First-principles data

Calculations on an O atom (bonded to 1 In and 2 Ga; 3.02 Å from the defect) at interstitial H (charge -1; as H on metal; nearest metals Ga at 1.5 Å, Ga at 2.2 Å, Ga at 2.8 Å, Ga at 3.1 Å and Ga at 3.7 Å) in amorphous indium-gallium oxide (1:2 In:Ga) with HSE06 on r²SCAN geometries (remark: such values missed their lab check; a learned potential made the glass; usually not the lowest form at this charge; includes a lasting rearrangement of the glass) yield a ¹⁷O quadrupole coupling C_Q (eQV_zz/h) of 4.02 MHz.

With LAK on r²SCAN geometries, we obtain for an O atom (bonded to 3 Ga at 1.87 to 1.91 Å) in amorphous Ga2O3 (defect-free, quenched sample 3) (remark: such values missed their lab check; a learned potential made the glass) a ¹⁷O quadrupole coupling C_Q (eQV_zz/h) of 5.56 MHz.

With DFT-r2SCAN, we obtain for an O atom (bonded to 2 Ga and 1 Zn at 1.83 to 1.91 Å) in amorphous In-Ga-Zn oxide (In:Ga:Zn = 1:3:6) (defect-free, quenched sample 1) (remark: such values missed their lab check; a learned potential made the glass) a ¹⁷O quadrupole coupling C_Q (eQV_zz/h) of 4.71 MHz and a quadrupole asymmetry parameter η of 0.42.

Calculations on an O atom (bonded to 1 In, 2 Ga and 1 Zn; 4.00 Å from the defect) at interstitial H (charge +1; as a hydroxyl; nearest metals Zn at 2.4 Å, Zn at 2.5 Å, Zn at 2.5 Å, In at 2.7 Å and Ga at 2.9 Å) in glassy InGaZnO4 with LAK on r²SCAN geometries (remark: such values missed their lab check; a learned potential made the glass) yield a ¹⁷O quadrupole coupling C_Q (eQV_zz/h) of 3.11 MHz.

Calculations on an O atom (bonded to 3 In and 1 Zn; 3.07 Å from the defect) at interstitial H (charge -1; as a hydroxyl; nearest metals In at 2.5 Å, In at 2.6 Å, In at 2.6 Å, In at 2.7 Å and Zn at 3.4 Å) in a-In–Ga–Zn–O with cation ratio In:Ga:Zn = 5:1:3 with DFT-r2SCAN (remark: such values missed their lab check; a learned potential made the glass; it may ionize in a larger cell; metals trap two of the electrons, and in HSE06 such forms are almost never as stable as charge +1; includes a lasting rearrangement of the glass) yield a ¹⁷O quadrupole coupling C_Q (eQV_zz/h) of 1.88 MHz and a quadrupole asymmetry parameter η of 0.79.

Calculations on an O atom (bonded to 1 In and 2 Ga at 1.85 to 2.12 Å) in amorphous indium-gallium oxide (2:1 In:Ga) (pristine, quenched model 1) with HSE06 on r²SCAN geometries (remark: such values missed their lab check; a learned potential made the glass) yield a ¹⁷O quadrupole coupling C_Q (eQV_zz/h) of 6.22 MHz.

With HSE06 on r²SCAN geometries, we obtain for an O atom (bonded to 1 In, 1 Ga and 1 Zn; 3.94 Å from the defect) at an O vacancy holding one H (charge -1; as H on metal; the missing O was bonded to 3 In and 1 Ga; nearest metals In at 2.2 Å, In at 2.2 Å, Ga at 2.6 Å, In at 2.9 Å and In at 3.0 Å) in a-In–Ga–Zn–O with cation ratio In:Ga:Zn = 4:1:1 (remark: such values missed their lab check; a learned potential made the glass; metals trap two of the electrons, and in HSE06 such forms are almost never as stable as charge +1; includes a lasting rearrangement of the glass) a ¹⁷O quadrupole coupling C_Q (eQV_zz/h) of 5.07 MHz.

Calculations on an O atom (bonded to 2 Ga and 1 Zn at 1.83 to 2.02 Å) in a-In–Ga–Zn–O with cation ratio In:Ga:Zn = 1:2:1 (pristine, quenched model 2) with DFT-r2SCAN (remark: such values missed their lab check; a learned potential made the glass) yield a ¹⁷O quadrupole coupling C_Q (eQV_zz/h) of 4.59 MHz and a quadrupole asymmetry parameter η of 0.26.

Calculations on an O atom (bonded to 1 In, 1 Ga and 1 Zn at 1.83 to 2.17 Å) in a-In–Ga–Zn–O with cation ratio In:Ga:Zn = 2:1:1 (pristine, quenched model 7) with r²SCAN with semicore states (remark: such values missed their lab check; a learned potential made the glass) yield a ¹⁷O quadrupole coupling C_Q (eQV_zz/h) of 5.05 MHz.

Calculations on an O atom (bonded to 3 In; 3.30 Å from the defect) at an O vacancy (charge +2; the missing O was bonded to 4 In; nearest metals In at 2.2 Å, In at 2.5 Å, In at 2.9 Å, In at 3.0 Å and In at 3.6 Å) in amorphous In2O3 with DFT-r2SCAN (remark: such values missed their lab check; a learned potential made the glass) yield a ¹⁷O quadrupole coupling C_Q (eQV_zz/h) of 5.94 MHz and a quadrupole asymmetry parameter η of 0.27.

With LAK on r²SCAN geometries, we obtain for an O atom (bonded to 2 In and 2 Zn at 1.98 to 2.34 Å) in amorphous indium-zinc oxide (2:1 In:Zn) (pristine, quenched model 2) (remark: such values missed their lab check; a learned potential made the glass) a ¹⁷O quadrupole coupling C_Q (eQV_zz/h) of -2.37 MHz.

Calculations on an O atom (bonded to 1 In, 1 Ga and 1 Zn; 3.61 Å from the defect) at interstitial H (charge +1; as a hydroxyl; nearest metals In at 2.5 Å, In at 2.7 Å, Ga at 3.0 Å, In at 3.2 Å and In at 3.3 Å) in a-In–Ga–Zn–O with cation ratio In:Ga:Zn = 1:4:1 with DFT-r2SCAN (remark: such values missed their lab check; a learned potential made the glass) yield a ¹⁷O quadrupole coupling C_Q (eQV_zz/h) of 4.49 MHz and a quadrupole asymmetry parameter η of 0.49.

Calculations on an O atom (bonded to 2 In and 2 Zn at 1.98 to 2.20 Å) in amorphous indium-zinc oxide (1:3 In:Zn) (pristine, quenched model 2) with HSE06 on r²SCAN geometries (remark: such values missed their lab check; a learned potential made the glass) yield a ¹⁷O quadrupole coupling C_Q (eQV_zz/h) of 1.40 MHz.

Calculations on an O atom (bonded to 1 In, 1 Ga and 1 Zn; 3.82 Å from the defect) at interstitial H (charge -1; as H on metal; nearest metals Ga at 1.6 Å, In at 2.5 Å, Zn at 3.3 Å, Zn at 3.3 Å and In at 3.3 Å) in a-In–Ga–Zn–O with cation ratio In:Ga:Zn = 2:2:1 with HSE06 on r²SCAN geometries (remark: such values missed their lab check; a learned potential made the glass; usually not the lowest form at this charge) yield a ¹⁷O quadrupole coupling C_Q (eQV_zz/h) of 4.66 MHz.

With LAK on r²SCAN geometries, we obtain for an O atom (bonded to 2 In and 2 Zn at 1.91 to 2.27 Å) in amorphous In-Ga-Zn oxide (In:Ga:Zn = 2:1:3) (defect-free, quenched sample 1) (remark: such values missed their lab check; a learned potential made the glass) a ¹⁷O quadrupole coupling C_Q (eQV_zz/h) of -2.40 MHz.

With DFT-r2SCAN, we obtain for an O atom (bonded to 1 In, 1 Ga and 2 Zn; to 1 In, 1 Ga and 1 Zn without the defect; 2.77 Å from the defect) at interstitial H (charge -1; as a hydroxyl; nearest metals Zn at 2.3 Å, Ga at 2.5 Å, In at 2.7 Å, In at 2.7 Å and In at 2.7 Å) in a-In–Ga–Zn–O with cation ratio In:Ga:Zn = 3:2:1 (remark: such values missed their lab check; a learned potential made the glass; it may ionize in a larger cell; metals trap two of the electrons, and in HSE06 such forms are almost never as stable as charge +1; includes a lasting rearrangement of the glass) a ¹⁷O quadrupole coupling C_Q (eQV_zz/h) of 2.94 MHz and a quadrupole asymmetry parameter η of 0.46.

With HSE06 on r²SCAN geometries, we obtain for an O atom (bonded to 1 In and 2 Ga; 2.78 Å from the defect) at an O vacancy holding one H (charge -1; as H on metal; the missing O was bonded to 2 In and 1 Ga; nearest metals Ga at 1.8 Å, In at 2.2 Å, In at 2.4 Å, Ga at 3.4 Å and Zn at 3.5 Å) in a-In–Ga–Zn–O with cation ratio In:Ga:Zn = 3:1:2 (remark: such values missed their lab check; a learned potential made the glass; it may ionize in a larger cell; metals trap two of the electrons, and in HSE06 such forms are almost never as stable as charge +1) a ¹⁷O quadrupole coupling C_Q (eQV_zz/h) of 4.63 MHz.

With HSE06 on r²SCAN geometries, we obtain for an O atom (neighbours Ga at 1.84 Å (which has 4 O), Zn at 2.03 Å (4 O), In at 2.22 Å (5 O), Zn at 2.25 Å (4 O); 3.79 Å from the defect) at an O vacancy holding one H (charge -1; as H on metal; the missing O was bonded to 2 In and 2 Zn; nearest metals Zn at 1.6 Å, In at 1.9 Å, Zn at 2.3 Å, In at 2.8 Å and Zn at 3.5 Å) in a-In–Ga–Zn–O with cation ratio In:Ga:Zn = 1:1:2 (remark: such values missed their lab check; a learned potential made the glass; metals trap two of the electrons, and in HSE06 such forms are almost never as stable as charge +1) a ¹⁷O quadrupole coupling C_Q (eQV_zz/h) of -2.38 MHz and a quadrupole asymmetry parameter η of 0.53.

With HSE06 on r²SCAN geometries, we obtain for an O atom (bonded to 3 In and 1 Zn; 3.32 Å from the defect) at an O vacancy holding one H (charge +1; as H on metal; the missing O was bonded to 2 In and 2 Zn; nearest metals Zn at 2.0 Å, In at 2.1 Å, In at 2.4 Å, Zn at 2.6 Å and Zn at 3.1 Å) in a-In–Ga–Zn–O with cation ratio In:Ga:Zn = 3:1:1 (remark: such values missed their lab check; a learned potential made the glass; the sign means little, as η is near 1) a ¹⁷O quadrupole coupling C_Q (eQV_zz/h) of -2.38 MHz.

Calculations on an O atom (bonded to 2 Ga and 1 Zn; 3.08 Å from the defect) at interstitial H (charge +1; as a hydroxyl; nearest metals Ga at 2.3 Å, Zn at 2.7 Å, In at 2.7 Å, Ga at 2.9 Å and In at 2.9 Å) in amorphous In-Ga-Zn oxide (In:Ga:Zn = 1:3:2) with LAK on r²SCAN geometries (remark: such values missed their lab check; a learned potential made the glass) yield a ¹⁷O quadrupole coupling C_Q (eQV_zz/h) of 4.92 MHz.

With HSE06 on r²SCAN geometries, we obtain for an O atom (bonded to 2 Ga and 1 Zn; 3.49 Å from the defect) at an O vacancy (charge +2; the missing O was bonded to 4 Zn; nearest metals Zn at 2.2 Å, Zn at 2.6 Å, Zn at 3.0 Å, Ga at 3.1 Å and Zn at 3.2 Å) in amorphous gallium-zinc oxide (1:2 Ga:Zn) (remark: such values missed their lab check; a learned potential made the glass; the sign means little, as η is near 1) a ¹⁷O quadrupole coupling C_Q (eQV_zz/h) of -4.06 MHz.

With HSE06 on r²SCAN geometries, we obtain for an O atom (bonded to 3 In and 1 Ga; 2.66 Å from the defect) at an O vacancy holding one H (charge -1; as H on metal; the missing O was bonded to 3 In and 1 Zn; nearest metals In at 2.2 Å, In at 2.2 Å, Zn at 2.3 Å, In at 2.3 Å and Ga at 3.2 Å) in amorphous In-Ga-Zn oxide (In:Ga:Zn = 4:2:3) (remark: such values missed their lab check; a learned potential made the glass; it may ionize in a larger cell; metals trap two of the electrons, and in HSE06 such forms are almost never as stable as charge +1) a ¹⁷O quadrupole coupling C_Q (eQV_zz/h) of 1.64 MHz.

Calculations on an O atom (bonded to 3 Ga; 2.70 Å from the defect) at an O vacancy holding one H (charge -1; as H on metal; the missing O was bonded to 3 Ga; nearest metals Ga at 1.6 Å, In at 1.8 Å, Ga at 2.1 Å, Ga at 3.1 Å and Ga at 3.4 Å) in amorphous indium-gallium oxide (1:5 In:Ga) with DFT-r2SCAN (remark: such values missed their lab check; a learned potential made the glass; metals trap two of the electrons, and in HSE06 such forms are almost never as stable as charge +1) yield a ¹⁷O quadrupole coupling C_Q (eQV_zz/h) of 4.56 MHz and a quadrupole asymmetry parameter η of 0.26.

Calculations on an O atom (bonded to 3 Ga; 2.82 Å from the defect) at an O vacancy holding one H (charge -1; as H on metal; the missing O was bonded to 2 Ga and 2 Zn; nearest metals Ga at 1.4 Å, Ga at 1.7 Å, Ga at 2.1 Å, Ga at 3.0 Å and Ga at 3.6 Å) in amorphous Ga-Zn oxide (Ga:Zn = 5:1) with HSE06 on r²SCAN geometries (remark: such values missed their lab check; a learned potential made the glass; metals trap two of the electrons, and in HSE06 such forms are almost never as stable as charge +1) yield a ¹⁷O quadrupole coupling C_Q (eQV_zz/h) of 6.60 MHz.